formula	space group	measured	theory	enthalpy of formation [eV/atom]
ZnInSbTe	Pca2₁	-	r²SCAN	-0.4
indium tellurate (In₂TeO₆)	P321	-	HSE	-1.4
arsenic(III) telluride (As₂Te₃)	Pnn2	As2Te3 (monoclinic, C2/m): formation enthalpy = -37.7 kJ/mol (298.15 K)	r2SCAN+rVV10	0.0
palladium diselenide (PdSe₂)	Pnnm	-	r²SCAN	-0.3
zincblende indium(III) phosphide	F4̄3m	formation enthalpy = -88.7 kJ/mol (298 K)	r2SCAN+rVV10	-0.4
Ca₆HfS₈	Fm3̄m	-	HSE	-2.2
Cs₇Ag₄	P3	-	r²SCAN	0.0
Hf₄S	P2/c	-	r²SCAN	-0.6
KCoO2	Pbca	-	r2SCAN+U+rVV10	-1.4
AgCu₄Ta₃O₁₂	P1̄	-	r2SCAN+U	-2.0
ilmenite-type ZnTiO3	R-3	formation enthalpy = -309.1 kcal/mol (298 K)	HSE	-2.5
Mg₆SiO₈	Fm3̄m	-	HSE	-2.8
YNiAl₄Si₂	R3̄m	-	r²SCAN	-0.5
Sc6OsCu5	Immm	-	r²SCAN	-0.3
Pd3P4S2	P21/c	-	r2SCAN+rVV10	-0.5
La₇Pt₃	P6₃mc	-	r²SCAN	-0.8